Simulation summary

orthorhombic Hg3CdS2Se2 (Cmm2, No. 35) was studied in GGA-PBEsol, where its spectral reflectance at 589 nm equals 31.65 %, its optical constant n at 589 nm equals 3.276, its optical constant n at 193 nm equals 2.138 and its absorption index k at 193 nm equals 1.475.

Within MS-PBEl, monoclinic RhPbS (P21/c, No. 14) is found to have a spectral reflectance at 589 nm of 52.87 %, an optical constant n at 589 nm of 4.074, an absorption index k at 589 nm of 2.971, an optical constant n at 193 nm of 1.375 and an absorption index k at 193 nm of 1.796.

Within GGA-PBEsol, trigonal PbCa2CuSi2O8 (P-3m1, No. 164) (with the lattice vectors of BaCa2CuSi2O8) is found to have a spectral reflectance at 589 nm of 13.53 %, an optical constant n at 589 nm of 2.146, an absorption index k at 589 nm of 0.174, an optical constant n at 193 nm of 2.055 and an absorption index k at 193 nm of 1.347.

Within GGA-PBEsol, hexagonal HgS (P63/mmc, No. 194) is found to have a spectral reflectance at 589 nm of 27.14 %, an optical constant n at 589 nm of 2.826, an absorption index k at 589 nm of 0.936, an optical constant n at 193 nm of 1.853 and an absorption index k at 193 nm of 1.590. As measured, HgS (cinnabar) has a refractive index of 2.905 (at 589 nm, birefringent crystal).

monoclinic In3GaAs3Sb (Cm, No. 8) was studied in GGA-PBEsol, where its spectral reflectance at 589 nm equals 39.42 %, its optical constant n at 589 nm equals 3.697, its absorption index k at 589 nm equals 1.533, its optical constant n at 193 nm equals 0.897 and its absorption index k at 193 nm equals 2.243.

A15 Mo3Si was studied in r2SCAN meta-GGA, where its spectral reflectance at 589 nm equals 58.55 %, its optical constant n at 589 nm equals 4.435, its optical constant n at 193 nm equals 1.824 and its absorption index k at 193 nm equals 2.675.

Within GGA-PBEsol, Lu2Ni4InSi3 (P-4m2) is found to have a spectral reflectance at 589 nm of 48.92 %, an optical constant n at 589 nm of 2.599, an optical constant n at 193 nm of 1.546 and an absorption index k at 193 nm of 2.229.

Within r2SCAN meta-GGA, rhombohedral ZnSiN2 (R-3m, No. 166) is found to have a spectral reflectance at 589 nm of 34.98 %, an optical constant n at 589 nm of 3.413, an absorption index k at 589 nm of 1.233, an optical constant n at 193 nm of 1.946 and an absorption index k at 193 nm of 1.323. Measurements on ZnSiN2 (Pna21) find a refractive index of 2.205 (film, at 676.4 nm, along c, TE max guided mode, assumed to be n_z).

Within r2SCAN meta-GGA, orthorhombic Re3Fe3Ga2 (Pmmm, No. 47) (with the lattice vectors of Mn3Fe3Ga2) (remark: doubtful) is found to have a spectral reflectance at 589 nm of 63.48 %, an optical constant n at 589 nm of 3.467, an absorption index k at 589 nm of 4.245, an optical constant n at 193 nm of 1.578 and an absorption index k at 193 nm of 2.192.

Within r2SCAN meta-GGA, tetragonal Ag4Ge (P4/nbm, No. 125) is found to have a spectral reflectance at 589 nm of 66.99 % and an absorption index k at 193 nm of 1.491.

cubic Hf3Pb (Pm-3m, No. 221) was studied in GGA-PBEsol, where its spectral reflectance at 589 nm equals 48.60 %, its optical constant n at 589 nm equals 2.992, its absorption index k at 589 nm equals 2.710, its optical constant n at 193 nm equals 1.504 and its absorption index k at 193 nm equals 2.752.

Within vdW-DF2, γ′-Co4N (P = 12 GPa) is found to have a spectral reflectance at 589 nm of 56.44 %, an optical constant n at 589 nm of 2.574, an absorption index k at 589 nm of 3.296, an optical constant n at 193 nm of 1.006 and an absorption index k at 193 nm of 2.144.